(11-20) face of 4H-SiC, initially bare, after uptake of 22.4 F per square nanometre, reaction 1/2 F2(g) → F(surface), 1.07 nm² surface cell
functional: HSE06//r2SCAN+rVV10
remark: r2SCAN+rVV10 missed its lab check on metals; a rebuilt layer, which a real surface needn't reach
mean reaction energy between zero coverage and this coverage: -4.05 eV
average reaction energy from 18.7 per nm² to this coverage: -3.86 eV

monoclinic (P21/c) ZrO2 with Ba on 3.12% of the cation sites and Mo on 3.12% of the cation sites, stress-free, one quasi-random Zr30BaMoO64 cell
functional: DFT (LDA)
remark: not checked against measurements
average ion-clamped dielectric constant ε<sub>∞</sub>: 5.49

non-crystalline Nb<sub>2</sub>O<sub>5</sub>, reaction Nb-O + NH3 → Nb-NH2 + H-O of one molecule with one Nb-O bond, initial state with the molecule next to one 1.84 Å bond chosen for a low-lying TS, where the attacked Nb has 5 O neighbors and the leaving O has 2 Nb, at 132° to that bond
functional: r2SCAN+rVV10
remark: a learned potential made the glass; other bonds change too
Nb···O separation of the attacked centre and the leaving atom: 3.85 Å
separation between the Nb under attack and the incoming molecule's N: 2.28 Å
internuclear distance r from the transferred H to the N of the attacking molecule: 1.02 Å
distance between the leaving O and the transferred H: 2.16 Å

amorphous InGaZnO<sub>4</sub> with a low mass density of 5.24 g cm⁻³, In atom (bonded to 5 O; to 4 O without the defect; 3.56 Å from the defect) at interstitial H (charge +1; as a hydroxyl; nearest metals Ga at 2.4 Å, Ga at 2.6 Å, In at 2.8 Å, In at 3.1 Å and Zn at 3.3 Å)
functional: DFT-r2SCAN
remark: not checked against measurements; a learned potential made the glass; includes a lasting rearrangement of the glass; without the cell's charged background, about 0.2 eV higher per unit of positive charge; with the core hole its sign may differ
initial-state contribution to the In 1s binding energy shift from the average over In atoms in the defect-free film: 0.43 eV
initial-state In 1s core-level binding energy shift relative to the same atom in the defect-free structure: 0.35 eV